First-principles data

Task: estimate the r2SCAN+rVV10 result for a t-HfO2 (110) slab in vacuum (P42/nmc, 6 cation layers) (top and bottom surfaces each with 2 NH3 added per 26 Å², Miller indices of the 3.6 × 3.6 × 5.2 Å cell) (remark: not checked against measurements; it may have no barrier to the lower form; the bare film was held to its symmetry; only metastable).
Answer: adsorption energy per NH3 relative to the bare film (negative if favorable) -1.049 eV

Task: estimate the ωB97M-V/SMD//B3LYP-D4 result for Ge-Ge bond oxidation by ClO⁻ in water (Ge cluster model Ge(GeH3)2(OH)-GeH3) (concerted oxidation with 3 additional explicit waters, etchant concentration 1 mol L⁻¹) (remark: this method missed its lab check; only the oxidant's O transfer was searched, and its Cl transfer may be much faster; ωB97M-V's barriers for Ge and SiGe are far above those from measured etch rates).
Answer: gas-phase electronic term ΔE‡_gas of the Gibbs energy of activation at 25 °C -57.2 kJ/mol, continuum solvation contribution to ΔG‡ at 25 °C 76.8 kJ/mol, ΔZPE term of the free-energy barrier ΔG‡ at 25 °C 9.0 kJ/mol, thermal enthalpy part of the Gibbs energy barrier at 25 °C -2.1 kJ/mol and entropic contribution (−TΔS‡) to the Gibbs free energy of activation at 25 °C 63.5 kJ/mol

Task: estimate the HSE06+D3(BJ) result for near-interface V_O, amorphous HfO2 on 1L WSe2 (3-coordinated site (all Hf) in amorphous HfO2, 2.5 Å away from interface 1) (remark: one site in one model).
Answer: net spin moment, q = +1 1 μB, d_min(Hf–Hf) across the vacancy, q = +1 3.26 Å and highest Hirshfeld atomic spin density, on Hf, q = +1 0.32 μB

Q: What does harmonic transition-state theory on r2SCAN+rVV10//rev-vdW-DF2 give for the WOF4* + H* → WOF3* + HF* step on Si-terminated WSi2(112) (tetragonal phase) at 7.2 nm⁻² H precoverage (periodic surface cell of 1.24 square nanometres) (remark: the same calculation in rev-vdW-DF2 missed its lab check on clean surfaces' barriers; the layer rearranges into a higher form than its reference, and a lower one may exist; may be too fast, as any rise to the separated fragments isn't counted)?
A: The log10 of the forward rate constant in site⁻¹ s⁻¹ at 200 °C and unit coverages is -1.5, the log10 of the forward rate constant in site⁻¹ s⁻¹ at 300 °C and unit coverages is 1.1 and the log10 of the forward rate constant in site⁻¹ s⁻¹ at 400 °C and unit coverages is 2.9.

Task: estimate the optB88-vdW//rev-vdW-DF2 result for the reaction Ni(iPr-dad)2(g) + 15/2 AlI3(g) → NiAl(s) + 13/2 AlI(g) + 6 C2H2(g) + 4 HCN(g) + 16 HI(g) (iPr-dad: 1,4-diisopropyl-1,4-diazabutadiene) (remark: this method missed its lab check, putting depositions too far uphill).
Answer: ΔE_elec of reaction 46.47 eV, thermodynamic driving force as ΔG of reaction at 200 °C, each gas at 1 bar 25.99 eV, thermodynamic driving force as ΔG of reaction at 300 °C, each gas at 1 bar 22.39 eV and thermodynamic driving force as ΔG of reaction at 400 °C, each gas at 1 bar 18.78 eV

Q: What does r2SCAN give for an O atom (bonded to 3 In and 1 Zn; 3.51 Å from the defect) at an O vacancy holding one H (charge -1; as H on metal; the missing O was bonded to 4 In; nearest metals In at 1.7 Å, In at 2.4 Å, In at 2.4 Å, In at 2.8 Å and Zn at 3.4 Å) in a-InZnO (In:Zn = 5:1) (remark: not checked against measurements; a learned potential made the glass; metals trap two of the electrons, and in HSE06 such forms are almost never as stable as charge +1; without the cell's charged background, about 0.2 eV higher per unit of positive charge; with the core hole its sign may differ)?
A: The initial-state ΔBE(O 1s) vs. the O mean in the defect-free film is 0.03 eV and the initial-state ΔBE(O 1s) vs. the same atom without the defect is 0.20 eV.

Task: estimate the r2SCAN+rVV10 result for one Br atom on suspended graphene containing a double vacancy with its 4 rim C atoms replaced by O (at the top of the permeation barrier) (remark: bonds of the sheet break open).
Answer: total magnetization 0.99 μB

Q: What does r2SCAN+rVV10 give for the band of the bend of OH bonded to Si (the lower in wavenumber of 2 such; one mode per cell) at the reacting site after the step O-HfI3* + H2S → O-HfI2(SH)* + HI (earlier: HfI4 binds at O-H and loses I as HI) on (101)-oriented alpha-cristobalite SiO2 with 4.9 Q3 Si-OH surface sites per nm² (slab model with a cell area of 1.6 nm²) (remark: such values missed their lab check in r2SCAN+rVV10; the product may have lower forms)?
A: The harmonic frequency ω is 866 cm^-1.